Ni3(AsO4)2 [Cmce]; r2SCAN+U; ρ 5.52 g/cm3; E_compound − E_competing phases -25 meV atom⁻¹ [expt.: Ni3(AsO4)2 (xanthiosite, P21/c): density 5.388 g/cm³ (X-ray density)]
BaSr2Ti2O7 [I4/mmm]; r²SCAN; G 90 GPa; E 225 GPa
Li2NiGe2 [P4/mbm]; r²SCAN; E_form -0.27 eV atom⁻¹
Sr2YTaO6 [I4/m], (114) surface; r²SCAN; surface energy σ 1.36 J m⁻²
RhSbAs [P21/c]; r2SCAN+rVV10; magnetic moment 0.00 μ_B/atom
MgBe2Se3 [Cc], (33-1) face; r²SCAN; surface energy σ 0.50 J m⁻²
SrMgO2 [Pnma]; r²SCAN; average volume per atom 13.8 Å³/atom
CaNi4As3 [Pnma]; r²SCAN; average volume per atom 15.5 Å³/atom
Sr4N2IBr [R-3m]; HSE06; computed band gap 2.88 eV
CuP2 [P21/c]; r²SCAN; ρ 4.35 g/cm3; E_compound − E_competing phases -23 meV atom⁻¹; atomization energy per atom 3.72 eV atom⁻¹ [expt.: density 4.2 g/cm³]
Li2Sr2Nb3O10 [I4/mmm], u: 4.1, double counting: following, bands: pbesol, kelvin: 600; PBEsol+DMFT at 600 K with U = 4.1 eV, paramagnetic; DMFT-calculated electronic gap of the paramagnet 0.0 eV; m*/m_DFT from DMFT 1.21; Sommerfeld coefficient γ per formula unit from DMFT 12.8 mJ/(mol K²); max. long-lived local moment mz (DMFT, PM phase) 0.21 Bohr magnetons; largest equal-time local moment ⟨m_z²⟩^(1/2) from dynamical mean-field theory (DMFT) 1.425 Bohr magnetons
CaB2C4 [Amm2]; r²SCAN; G 88 GPa; E 220 GPa